DFT results

Calculations on a neutral Ge-on-Sn antisite defect (3-fold site) in ordered Sn0.25Ge0.75S0.5Se0.5 (Cm, #8) (32-atom cell, chemical potentials of the pure elements) with SOGGA11 (remark: doubtful: it includes the strain energy of another functional's geometry) yield a formation enthalpy of 0.8 eV. Calculations on a neutral Al vacancy (site 3 of 4) in CaMg3Al8 (P3m1) (36-atom cell, from the pure elements) with r²SCAN yield a formation enthalpy of 0.8 eV. Calculations on a neutral vacant Ca site (next to 9 Ca and 3 La) in Ca3La2 (R-3m, #166) (Ca-rich case, periodic cell with 35 atoms) with LDA (remark: doubtful: it includes the strain energy of another functional's geometry) yield a formation enthalpy of 1.3 eV. Calculations on a neutral vacant Ti site in Zr3Ti3Ge2Si (P31m, #157) (27-atom cell, chemical potentials of the pure elements) with LDA (remark: doubtful: it includes the strain energy of another functional's geometry) yield a formation enthalpy of 3.4 eV. With mBEEF, we obtain for a neutral Y self-interstitial in LaY2In6 (P6/mmm, #191) (27-atom cell, chemical potentials of the pure elements) (remark: doubtful: it includes the strain energy of another functional's geometry) a formation enthalpy of 2.7 eV. Calculations on a neutral Ta-on-Pt antisite (site 4 of 4) in Ta2Pt9In (P4/mmm) (24-atom cell, from the pure elements) with optB88-vdW (remark: doubtful: it includes the strain energy of another functional's geometry) yield a formation enthalpy of 0.5 eV. With PET-OMat-S (machine-learned potential), we obtain for a neutral vacant S site (site 6 of 8) in VMo2TaS8 (P3m1, #156) (36-atom cell, chemical potentials of the pure elements) (remark: doubtful: it includes the strain energy of another functional's geometry) a formation enthalpy of 2.4 eV. Calculations on a neutral Al-on-Ni antisite defect (site 2 of 3) in Sr2Ni4AlGe3 (P-4m2, #115) (30-atom cell, chemical potentials of the pure elements) with mBEEF (remark: doubtful: it includes the strain energy of another functional's geometry) yield a formation enthalpy of 0.1 eV. With r²SCAN, we obtain for a neutral vacant Zr site in Zr2Nb2Pd (I4/mmm, #139) (25-atom cell, chemical potentials of the pure elements) a formation enthalpy of 3.0 eV. With PBEsol, we obtain for a neutral Zn-on-Hg antisite defect in HgZn2SSe2 (Cm, #8) (36-atom cell, chemical potentials of the pure elements) a formation enthalpy of -1.0 eV. With mBEEF, we obtain for a neutral vacant Si site (site 3 of 4) in Si7C3 (I-4m2, #119) (C-rich case, periodic cell with 50 atoms) (remark: doubtful: it includes the strain energy of another functional's geometry) a formation enthalpy of -2.6 eV. With r2SCAN+D4, we obtain for a neutral Sb-on-S antisite defect (site 3 of 3) in SbS (P-3m1, #164) (Sb-rich case, periodic cell with 36 atoms) (remark: doubtful: it includes the strain energy of another functional's geometry) a formation enthalpy of 1.1 eV. With PBEsol, we obtain for a neutral vacant Rb site (5-fold site) in RbSO2H (C2/m, #12) (40-atom cell, chemical potentials of the pure elements) (remark: doubtful: the cell isn't fully relaxed) a formation enthalpy of 4.0 eV. With PBEsol, we obtain for a neutral vacant N site in CaTaNO2 (I4/mcm, #140) (40-atom cell, chemical potentials of the pure elements) a formation enthalpy of 3.1 eV. With r²SCAN, we obtain for a neutral vacant O site (site 1 of 4) in FePO4 (P-1, #2) (36-atom cell, chemical potentials of the pure elements) a formation enthalpy of 4.4 eV. Calculations on a neutral As vacancy (site 2 of 3) in La8As5S3 (R-3m) (32-atom cell, from the pure elements) with PBEsol yield a formation enthalpy of 3.7 eV. With MACE-MPA-0 (machine-learned potential), we obtain for a neutral Rh-on-Ge antisite in CaRh2GaGe (I4mm) (25-atom cell, from the pure elements) a formation enthalpy of 1.9 eV. With HSE06, we obtain for a neutral vacant vanadium site in V3Pd4 (P6/mmm, #191) (Pd-rich case, periodic cell with 28 atoms) (remark: doubtful: it includes the strain energy of another functional's geometry) a formation enthalpy of 1.1 eV. With PET-OMAD-S (machine-learned potential), we obtain for a neutral Al-on-Mg antisite defect in MgLaGa2Al (I-4m2, #119) (25-atom cell, chemical potentials of the pure elements) a formation enthalpy of 0.1 eV. With HSE06, we obtain for a neutral Mg-on-Ga antisite defect in MgYGaS4 (Imma, #74) (28-atom cell, chemical potentials of the pure elements) (remark: doubtful: it includes the strain energy of another functional's geometry) a formation enthalpy of 0.3 eV. With r²SCAN, we obtain for a neutral vacant Cu site (site 1 of 3) in AuCu5 (Cmmm, #65) (Au-rich case, periodic cell with 36 atoms) a formation enthalpy of 0.7 eV. Calculations on a neutral Sc-on-Ga antisite defect in Sc3RhGa2 (P4/mmm, #123) (24-atom cell, chemical potentials of the pure elements) with PBEsol yield a formation enthalpy of 1.9 eV. With PBEsol, we obtain for a neutral P-on-Ga antisite defect (site 1 of 5) in ordered Ga2.5Al0.5NP2 (Cm, #8) (36-atom cell, chemical potentials of the pure elements) (remark: doubtful: the cell's symmetry or starting geometry may have kept it from a lower structure) a formation enthalpy of 2.2 eV. Calculations on a neutral vacant Sr site in SrCu4As2 (P4_2/mnm, #136) (28-atom cell, chemical potentials of the pure elements) with PET-OMat-S (machine-learned potential) yield a formation enthalpy of 3.2 eV. Calculations on a neutral vacant Cd site (site 3 of 3) in ordered Cd0.75Zn0.25Se0.75Te0.25 (Pmm2, #25) (32-atom cell, chemical potentials of the pure elements) with r²SCAN yield a formation enthalpy of 3.6 eV. With HSE06, we obtain for a neutral As-on-Li antisite defect in K2LiAs (Cmcm, #63) (32-atom cell, chemical potentials of the pure elements) (remark: doubtful: it includes the strain energy of another functional's geometry) a formation enthalpy of 0.6 eV. With vdW-DF-C09, we obtain for a neutral Al-on-Ca antisite defect in Ca2Ag3Ga4Al (P-4m2, #115) (30-atom cell, chemical potentials of the pure elements) (remark: doubtful: it includes the strain energy of another functional's geometry) a formation enthalpy of 2.6 eV. Calculations on a neutral Au self-interstitial in Sr2Au3Bi (Fmmm, #69) (36-atom cell, chemical potentials of the pure elements) with HSE06 (remark: doubtful: it includes the strain energy of another functional's geometry) yield a formation enthalpy of 1.0 eV. With PBEsol, we obtain for a neutral interstitial He atom in Rb2CaCdF6 (Fm-3m, #225) (40-atom cell, chemical potentials of the pure elements) a formation enthalpy of 0.5 eV. With HSE06, we obtain for a neutral vacant In site (next to 1 N) in ordered In1.5Ga0.5NAs (Cm, #8) (48-atom cell, chemical potentials of the pure elements) (remark: doubtful: it includes the strain energy of another functional's geometry) a formation enthalpy of 2.9 eV. Calculations on a neutral vacant O site in YbBi2O4Br (P4/mmm, #123) (32-atom cell, chemical potentials of the pure elements) with PBEsol (remark: doubtful: the result may have an error that comes from the set-up or the analysis) yield a formation enthalpy of -0.1 eV. With HSE06, we obtain for a neutral interstitial O atom in AuGaTe2 (I-42d, #122) (32-atom cell, chemical potentials of the pure elements) (remark: doubtful: it includes the strain energy of another functional's geometry) a formation enthalpy of -0.7 eV.